At the r2SCAN+U level, CoLi8O6 in P63cm, #185 (remark: without LO-TO splitting) shows a highest-frequency Γ mode without LO–TO splitting of 729 1/cm.
According to r2SCAN+U, K2NaMnO4 in Fddd (remark: without LO-TO splitting) has a highest-frequency Γ mode without LO–TO splitting of 837 1/cm.
At the r2SCANh level, SrW2O6 in C2/m (remark: without LO-TO splitting) shows a highest-frequency Γ mode without LO–TO splitting of 794 1/cm.
According to r2SCAN+U, Cu5O10As2 in P-1, #2 (remark: without LO-TO splitting) has a highest-frequency Γ mode without LO–TO splitting of 836 1/cm.